Computed values

rev-vdW-DF2 predicts that BH$_{3}$ on Rh(111) with 2.5 Me-amd nm⁻² preadsorbed (1.57 nm² cell, Me-amd: N,N'-dimethylacetamidinate) has a shortest B–Rh bond length between adsorbate and surface of 2.13 angstrom, a shortest H–Rh bond length between adsorbate and surface of 1.82 angstrom and a longest B-H bond length in the adsorbate of 1.31 angstrom.